First-principles data

Formula & Space group & System & Method & Remark & Result \\
\hline
HfWC$_{2}$ & Fd$\bar{3}$m & - & TPSS & - & density of states within about 0.4 eV of the Fermi level 0.331 states/eV per atom \\
Ru$_{5}$Ni & P$\bar{3}$m1 & - & WC & - & density of states within about 0.4 eV of the Fermi level 0.979 states/eV per atom \\
NbW$_{3}$S$_{8}$ & P$\bar{6}$m2 & -3% biaxial strain in the (0001) plane & rSCAN & - & density of states within about 0.4 eV of the Fermi level 0.186 states/eV per atom \\
TiNb$_{2}$N$_{3}$ & P4/mmm & - & WC & - & density of states within about 0.4 eV of the Fermi level 0.480 states/eV per atom \\
GeGa$_{4}$Te$_{7}$ & P$\bar{3}$m1 & - & LDA (VWN) & - & density of states within about 0.4 eV of the Fermi level 0.453 states/eV per atom \\
EuBi3 & P4/mmm & +0.75% biaxial strain in the (001) plane & AM05+U & - & density of states within about 0.4 eV of the Fermi level 0.538 states/eV per atom; largest spin moment on one atom 6.767 μB \\
HfSi$_{5}$C$_{5}$Sn & P3m1 & - & r2SCAN & doubtful & density of states within about 0.4 eV of the Fermi level 0.172 states/eV per atom \\
Mn5B2Si & I4/mcm & - & vdW-DF & - & density of states within about 0.4 eV of the Fermi level 0.804 states/eV per atom; spin polarisation near the Fermi level 28.80 %; largest spin moment on one atom 1.763 μB \\
CoNi3Si8 & R-3m & - & PBE & - & density of states within about 0.4 eV of the Fermi level 0.232 states/eV per atom \\
CsW$_{2}$N$_{6}$ & Fd$\bar{3}$m & at 7.5 GPa & PBE & - & density of states within about 0.4 eV of the Fermi level 0.950 states/eV per atom \\
magnesium nickel hydride & Cmmm & - & r2SCAN & - & density of states within about 0.4 eV of the Fermi level 0.133 states/eV per atom \\
LiAuSb & P4$_{2}$22 & - & LDA (VWN) & - & density of states within about 0.4 eV of the Fermi level 0.407 states/eV per atom \\
AlP2N3 & P3m1 & on the lattice of AlB2N3 & LDA & - & density of states within about 0.4 eV of the Fermi level 0.153 states/eV per atom \\
AlB$_{2}$P$_{3}$ & P$\bar{3}$m1 & - & r2SCAN+D4 & - & density of states within about 0.4 eV of the Fermi level 0.230 states/eV per atom \\
MnGa$_{4}$ & Im$\bar{3}$m & - & r2SCAN & doubtful & density of states within about 0.4 eV of the Fermi level 0.242 states/eV per atom \\
Ga$_{4}$B$_{2}$N$_{3}$Sb$_{3}$ & Cm & - & PBEsol & - & density of states within about 0.4 eV of the Fermi level 0.274 states/eV per atom \\
TiSiGe & C2/m & +2.4% biaxial strain in the (001) plane & optB88-vdW & - & density of states within about 0.4 eV of the Fermi level 0.376 states/eV per atom \\
HfTi3Si4 & Pm & Pm order with 30% unlike pairs & r2SCAN+rVV10 & - & density of states within about 0.4 eV of the Fermi level 0.337 states/eV per atom \\
W2GeSi3 & I41md & +1% uniaxial strain along [001] & r2SCAN+rVV10 & - & density of states within about 0.4 eV of the Fermi level 0.131 states/eV per atom \\
ZrSiCSn & P3m1 & - & LDA & - & density of states within about 0.4 eV of the Fermi level 0.452 states/eV per atom \\
TaNb$_{3}$V$_{2}$N$_{6}$ & P3m1 & -0.75% biaxial strain in the (0001) plane & r2SCAN & - & density of states within about 0.4 eV of the Fermi level 0.135 states/eV per atom; energy relative to the unstrained cell 2.953 meV/atom; mean in-plane stress, positive in tension -5.951 GPa \\
Mo3ReS4Se4 & P3m1 & - & LDA & - & density of states within about 0.4 eV of the Fermi level 0.251 states/eV per atom; largest spin moment on one atom 0.003 μB \\
WMoN2 & P63/mmc & - & PBEsol & - & density of states within about 0.4 eV of the Fermi level 0.362 states/eV per atom; energy relative to the P3m1 order with 12% unlike pairs -40.11 meV/atom \\
WGeSi & Amm2 & +1% uniaxial strain along [010] & PBE & doubtful & density of states within about 0.4 eV of the Fermi level 0.202 states/eV per atom \\
cinnabar-phase mercury selenide & - & - & WC & - & density of states within about 0.4 eV of the Fermi level 0.385 states/eV per atom \\
VSn$_{4}$S$_{9}$Se & P3m1 & +2.4% biaxial strain in the (0001) plane & LDA & - & density of states within about 0.4 eV of the Fermi level 0.231 states/eV per atom; spin polarisation near the Fermi level 69.53 %; largest spin moment on one atom 1.212 μB \\
Zr$_{3}$Al$_{3}$C$_{5}$ & P6$_{3}$/mmc & - & rSCAN & - & density of states within about 0.4 eV of the Fermi level 0.085 states/eV per atom \\
TaMo$_{3}$S$_{5}$Se$_{3}$ & Pm & - & PBE+rVV10L & - & density of states within about 0.4 eV of the Fermi level 0.233 states/eV per atom \\
Hf3CN2 & C2/m & -3% biaxial strain in the (001) plane, other dimensions held & PBEsol & - & density of states within about 0.4 eV of the Fermi level 0.235 states/eV per atom; energy relative to the unstrained cell 51.89 meV/atom; mean in-plane stress, positive in tension -25.71 GPa \\
Sn$_{3}$Si$_{3}$C$_{4}$Ge$_{2}$ & Cm & +3% biaxial strain in the (001) plane & PBE & - & density of states within about 0.4 eV of the Fermi level 0.116 states/eV per atom \\
ZrMoO$_{4}$ & P2$_{1}$ & +4.5% uniaxial strain along [001], other dimensions held & r2SCAN+rVV10 & - & density of states within about 0.4 eV of the Fermi level 0.377 states/eV per atom \\
TiTa2V5C4 & P3m1 & -4.5% biaxial strain in the (0001) plane, other dimensions held & PBE & - & density of states within about 0.4 eV of the Fermi level 0.553 states/eV per atom; energy relative to the unstrained cell 92.01 meV/atom; mean in-plane stress, positive in tension -30.53 GPa \\